Calculated properties

* NiAgAl2 (P4/mmm): hybrid DFT (HSE06) calculated band gap 0.0 eV
* AuAg14Zn (Amm2), neutral H in an interstitial position (H_i), 32-atom simulation cell, with respect to the elemental phases: DFT (LDA) (remark: doubtful: it includes the strain energy of another functional's geometry) formation energy 0.1 eV
* Be2HgZnSe4 (Cm): hybrid DFT (HSE06) formation energy -0.7 eV/atom
* LaIn2BiSe4 (P2/m), As at the Se position (As_Se) (next to 2 Bi, 3 In and 1 La), substituted fraction x = 1/16: hybrid DFT (HSE06) calculated widest gap near the Fermi level 0.315 eV, calculated gap between filled and empty levels 0.000 eV
* NiAlS2(110) surface (I-42d), 5.5 Å thin film: DFT (LDA) work function 5.4 eV
* Ti6Ni7Al16 (Fm-3m), neutral Ti vacancy, 29-atom cell, from the pure elements: DFT (LDA) (remark: doubtful: it includes the strain energy of another functional's geometry) formation energy 2.7 eV
* Mg3Y3CuZnGa (P3), neutral Y vacancy, 27-atom cell: DFT (PBEsol) density of states within about 0.4 eV of the Fermi level 0.785 states/eV per atom
* SrLaGa2 (P21/m): MACE-MPA-0 (machine-learned potential) shear modulus (Hill average) 17.63 GPa, Young's modulus (Hill average) 44.92 GPa, Poisson's ratio (Hill average) 0.274, longitudinal speed of sound in a polycrystal 3.337 km/s, transverse speed of sound in a polycrystal 1.861 km/s, elastic Debye temperature 198.9 K
* lacunar spinel Mo4GaSe8, Zn at the Ga position (Zn_Ga), substituted fraction x = 1/4: hybrid DFT (HSE06) net spin moment of the cell 4.999 μB, largest spin moment on one atom 0.357 μB
* Hf3SiO8 (P-43m): HLE17 calculated widest gap near the Fermi level 4.600 eV, calculated gap between filled and empty levels 4.600 eV
* RhPt3(100) surface (I4/mmm), 5.8 Å thin film: WC (remark: doubtful) density of states within about 0.2 eV of the Fermi level 1.966 states/eV per atom
* Pt6Pd4Si5 (C2), Ir substituting for Pt (site 5 of 6), 1 in 12: hybrid DFT (HSE06) (remark: doubtful: it includes the strain energy of another functional's geometry) substitution energy -0.1 eV
* Ag3Sn (I4/mmm), Cd substituting for Ag (site 1 of 2), 1 in 24: hybrid DFT (HSE06) substitution energy 0.1 eV
* Ti3SnN (Cmcm): TASK density of states within about 0.4 eV of the Fermi level 0.558 states/eV per atom
* ScRhPtIn(100) surface (I-4m2), 10.7 Å thin film: hybrid DFT (HSE06) calculated band gap 0.0 eV
* AgNb3O8 (Cm): DFT (r2SCAN) calculated widest gap near the Fermi level 2.193 eV, calculated gap between filled and empty levels 2.193 eV
* K2PbSnAs2 (P3m1): BLYP calculated smallest direct gap 0.556 eV
* TiS5 (Cmcm): r2SCAN+D3(BJ) formation energy -0.8 eV/atom
* RuRh (P-3m1): hybrid DFT (HSE06) (remark: doubtful: it includes the strain energy of another functional's geometry) formation energy 0.0 eV/atom
* VRh3 (P63/mmc): DFT (LDA) density of states within about 0.2 eV of the Fermi level 0.642 states/eV per atom
* AgCu2PS4 (Pmn21), Sb substituting for P, 1 in 4: r2SCAN+D3(BJ) calculated widest gap near the Fermi level 0.913 eV, calculated gap between filled and empty levels 0.913 eV
* Sc2W2C3(110) surface (C2/m), 9.1 Å thin film: r2SCAN+SOC (remark: doubtful: it includes the strain energy of another functional's geometry) surface energy 2.6 J/m2
* Ti4CuGaN2 (P-6m2): DFT (r2SCAN) calculated band gap 0.0 eV
* NpOSe (P4/nmm), As at the Se position (As_Se), substituted fraction x = 1/8: DFT (PBEsol) substitution energy 1.6 eV
* VTaC2, (100) slab, about 13 Å thick, with niobium in place of the outermost vanadium: DFT (r2SCAN) density of states within about 0.2 eV of the Fermi level 0.370 states/eV per atom
* Li5CuO4(100) surface (P-1), 9.9 Å thin film: DFT (r2SCAN) ionization potential 4.5 eV
* Ni2In2Bi (P3m1), Si at the Bi position (Si_Bi), substituted fraction x = 1/6: DFT (r2SCAN) lattice constant a 4.445 Å, lattice constant c 5.473 Å, mean distance from the doped site to its 11 nearest neighbours 2.801 Å, change in volume per atom -2.170 %
* In5Ga2P5As2 (Imm2), Sb at the As position (Sb_As) (next to 4 In), substituted fraction x = 1/4: GW (G0W0@r2SCAN) calculated widest gap near the Fermi level 0.902 eV, calculated gap between filled and empty levels 0.902 eV
* Pt4Ag2Se3S3 (P3m1): DFT (r2SCAN) volume 20 Å³/atom
* Ni2Ga2Al, (11-20) film, about 8 Å thick (on the ordered crystal's own axes), with Si for the outermost Al: DFT (PBEsol) mean distance to the nearest neighbour 2.365 Å, height between the outermost atoms 6.075 Å, distance from a replaced site to the nearest atom of the rest of the film 2.329 Å
* Ga6Al2NP7 (Cm), neutral Al vacancy (site 2 of 2), 48-atom cell: DFT (PBEsol) (remark: doubtful) net spin moment of the cell 0.352 μB, largest spin moment on one atom 0.071 μB
* TaNb4CN4(110) surface (I4mm), 6.6 Å thin film: DFT (r2SCAN) density of states within about 0.2 eV of the Fermi level 0.499 states/eV per atom